1. V at the Σ3 (112)[1-10] symmetric tilt grain boundary in bcc Mo, one solute atom per 0.73 nm²: RPBE (remark: the same calculation in r2SCAN missed its lab check) min E_seg vs. substitutional solute in bulk Mo (E_seg < 0: segregation favored) 0.10 eV